We ran r²SCAN on an O atom (bonded to 3 In and 1 Zn; 3.16 Å from the defect) at interstitial H (charge -1; as H on metal; nearest metals Ga at 1.6 Å, In at 2.0 Å, Zn at 3.0 Å, Ga at 3.1 Å and In at 3.5 Å) in a-In–Ga–Zn–O with cation ratio In:Ga:Zn = 2:3:1 (remark: not checked against measurements; a learned potential made the glass; usually not the lowest form at this charge; includes a lasting rearrangement of the glass; without the cell's charged background, about 0.2 eV higher per unit of positive charge; with the core hole its sign may differ) and found that its initial-state O 1s binding-energy shift (relative to its element's mean in the defect-free film) is -0.22 eV and its initial-state O 1s binding-energy shift (relative to the same atom without the defect) is 0.13 eV.

We ran r²SCAN on an O atom (bonded to 4 In; 3.52 Å from the defect) at an O vacancy (charge 0; the missing O was bonded to 2 In and 1 Ga; nearest metals In at 1.6 Å, Ga at 1.7 Å, In at 2.6 Å, In at 3.3 Å and In at 3.6 Å) in a-InGaO (In:Ga = 2:1) (remark: not checked against measurements; a learned potential made the glass; with the core hole its sign may differ) and found that its initial-state O 1s binding-energy shift (relative to its element's mean in the defect-free film) is -0.43 eV and its initial-state O 1s binding-energy shift (relative to the same atom without the defect) is -0.02 eV.

We ran r²SCAN on an O atom (bonded to 2 Ga and 1 Zn; 3.16 Å from the defect) at an O vacancy with one H 2.8 Å away (charge -1; as H on metal; the missing O was bonded to 3 Ga; the metals nearest to the vacant site are Ga at 1.5 Å, Ga at 1.6 Å, Ga at 2.3 Å, Ga at 2.9 Å and Ga at 3.1 Å) in a-GaZnO (Ga:Zn = 5:1) (remark: not checked against measurements; a learned potential made the glass; metals trap two of the electrons; without the cell's charged background, about 0.2 eV higher per unit of positive charge; with the core hole its sign may differ) and found that its initial-state O 1s binding-energy shift (relative to its element's mean in the defect-free film) is -0.32 eV and its initial-state O 1s binding-energy shift (relative to the same atom without the defect) is -0.42 eV.

When an O atom (bonded to 2 In, 1 Ga and 1 Zn; 3.24 Å from the defect) at an O vacancy (charge 0; the missing O was bonded to 1 In, 1 Ga and 1 Zn; nearest metals Zn at 1.5 Å, In at 1.6 Å, Ga at 2.6 Å, Ga at 3.3 Å and In at 3.7 Å) in amorphous InGaZnO₄ quenched at 3 K/ps is calculated with r²SCAN (remark: not checked against measurements; a learned potential made the glass; with the core hole its sign may differ), the initial-state O 1s binding-energy shift (relative to its element's mean in the defect-free film) is 0.07 eV and the initial-state O 1s binding-energy shift (relative to the same atom without the defect) is -0.08 eV.

When an O atom (bonded to 3 In and 1 Zn; 2.07 Å from the defect) at interstitial H (charge -1; as a hydroxyl; nearest metals Ga at 2.2 Å, Zn at 2.3 Å, In at 2.4 Å, In at 3.0 Å and In at 3.0 Å) in a-In–Ga–Zn–O with cation ratio In:Ga:Zn = 2:1:1 is calculated with r²SCAN (remark: not checked against measurements; a learned potential made the glass; it may ionize in a larger cell; metals trap two of the electrons, and in HSE06 such forms are almost never as stable as charge +1; without the cell's charged background, about 0.2 eV higher per unit of positive charge; with the core hole its sign may differ), the initial-state O 1s binding-energy shift (relative to its element's mean in the defect-free film) is -0.22 eV and the initial-state O 1s binding-energy shift (relative to the same atom without the defect) is 0.16 eV.

When an O atom (bonded to 1 In and 2 Ga; 3.44 Å from the defect) at an O vacancy holding one H (charge -1; as H on metal; the missing O was bonded to 2 In and 1 Ga; nearest metals In at 1.6 Å, Ga at 1.8 Å, In at 2.5 Å, Ga at 3.1 Å and Ga at 3.3 Å) in a-InGaO (In:Ga = 1:2) is calculated with r²SCAN (remark: not checked against measurements; a learned potential made the glass; metals trap two of the electrons, and in HSE06 such forms are almost never as stable as charge +1; without the cell's charged background, about 0.2 eV higher per unit of positive charge; with the core hole its sign may differ), the initial-state O 1s binding-energy shift (relative to its element's mean in the defect-free film) is -0.12 eV and the initial-state O 1s binding-energy shift (relative to the same atom without the defect) is -0.01 eV.

We ran r²SCAN on an O atom (bonded to 2 In and 1 Zn; 3.28 Å from the defect) at an O vacancy holding one H (charge +1; as H on metal; the missing O was bonded to 2 In and 2 Zn; nearest metals Zn at 1.9 Å, Zn at 1.9 Å, In at 2.1 Å, In at 2.5 Å and Zn at 3.7 Å) in a-In–Ga–Zn–O with cation ratio In:Ga:Zn = 3:1:1 (remark: not checked against measurements; a learned potential made the glass; without the cell's charged background, about 0.2 eV higher per unit of positive charge; with the core hole its sign may differ) and found that its initial-state O 1s binding-energy shift (relative to its element's mean in the defect-free film) is -0.16 eV and its initial-state O 1s binding-energy shift (relative to the same atom without the defect) is -0.04 eV.

We ran r²SCAN on an O atom (bonded to 4 In; 3.84 Å from the defect) at an O vacancy holding one H (charge -1; as H on metal; the missing O was bonded to 2 In and 1 Ga; nearest metals In at 1.6 Å, In at 2.1 Å, Ga at 2.4 Å, Zn at 3.6 Å and In at 3.9 Å) in a-In–Ga–Zn–O with cation ratio In:Ga:Zn = 10:1:1 (remark: not checked against measurements; a learned potential made the glass; it may ionize in a larger cell; metals trap two of the electrons, and in HSE06 such forms are almost never as stable as charge +1; without the cell's charged background, about 0.2 eV higher per unit of positive charge; with the core hole its sign may differ) and found that its initial-state O 1s binding-energy shift (relative to its element's mean in the defect-free film) is 0.11 eV and its initial-state O 1s binding-energy shift (relative to the same atom without the defect) is -0.03 eV.

We ran r²SCAN on an O atom (bonded to 2 In and 1 Ga; 1.49 Å from the defect) at interstitial H (charge +1; as a hydroxyl; nearest metals Zn at 2.4 Å, Zn at 2.5 Å, In at 2.5 Å, Ga at 2.7 Å and In at 2.7 Å) in a-In–Ga–Zn–O with cation ratio In:Ga:Zn = 2:1:3 (remark: not checked against measurements; a learned potential made the glass; includes a lasting rearrangement of the glass; without the cell's charged background, about 0.2 eV higher per unit of positive charge; with the core hole its sign may differ) and found that its initial-state O 1s binding-energy shift (relative to its element's mean in the defect-free film) is -0.43 eV and its initial-state O 1s binding-energy shift (relative to the same atom without the defect) is 0.10 eV.

We ran r²SCAN on an O atom (bonded to 2 In and 2 Zn; 2.87 Å from the defect) (the higher in shift of 2 such) at an O vacancy holding one H (charge -1; as H on metal; the missing O was bonded to 2 In and 2 Zn; nearest metals Zn at 1.9 Å, In at 2.1 Å, Zn at 2.4 Å, In at 2.5 Å and Zn at 2.9 Å) in a-InZnO (In:Zn = 1:2) (remark: not checked against measurements; a learned potential made the glass; it may ionize in a larger cell; metals trap two of the electrons, and in HSE06 such forms are almost never as stable as charge +1; includes a lasting rearrangement of the glass; without the cell's charged background, about 0.2 eV higher per unit of positive charge; with the core hole its sign may differ) and found that its initial-state O 1s binding-energy shift (relative to its element's mean in the defect-free film) is 0.02 eV and its initial-state O 1s binding-energy shift (relative to the same atom without the defect) is 0.07 eV.

We ran r²SCAN on an O atom (bonded to 1 In and 3 Zn; 3.47 Å from the defect) at an O vacancy (charge +2; the missing O was bonded to 3 In and 1 Zn; nearest metals In at 2.3 Å, In at 2.4 Å, In at 2.7 Å, Zn at 2.8 Å and Zn at 3.2 Å) in amorphous In-Zn oxide (In:Zn = 1:5) (remark: not checked against measurements; a learned potential made the glass; without the cell's charged background, about 0.2 eV higher per unit of positive charge; with the core hole its sign may differ) and found that its initial-state O 1s binding-energy shift (relative to its element's mean in the defect-free film) is 0.35 eV and its initial-state O 1s binding-energy shift (relative to the same atom without the defect) is 0.27 eV.

We ran r²SCAN on an O atom (bonded to 3 Zn; 3.50 Å from the defect) at an O vacancy with one H 3.7 Å away (charge -1; as H on metal; the missing O was bonded to 4 Zn; the metals nearest to the vacant site are Zn at 1.3 Å, Zn at 1.7 Å, Zn at 1.7 Å, Zn at 2.8 Å and In at 3.3 Å) in a-InZnO (In:Zn = 1:3) (remark: not checked against measurements; a learned potential made the glass; it may ionize in a larger cell; metals trap two of the electrons, and in HSE06 such forms are almost never as stable as charge +1; includes a lasting rearrangement of the glass; without the cell's charged background, about 0.2 eV higher per unit of positive charge; with the core hole its sign may differ) and found that its initial-state O 1s binding-energy shift (relative to its element's mean in the defect-free film) is -0.40 eV and its initial-state O 1s binding-energy shift (relative to the same atom without the defect) is 0.09 eV.